Computed values

Compound & Symmetry & Case & Method & Remark & Unpaired electron number in the q = 0 state & Unpaired electron number in the q = -1 state & Unpaired electron number in the q = -2 state \\
\hline
AgIn2PSe2 & I-4m2 & Ag on In's site & r2SCAN+rVV10 with HSE06 band edges & further charges may be stable & 2 & 1 & 0.00 \\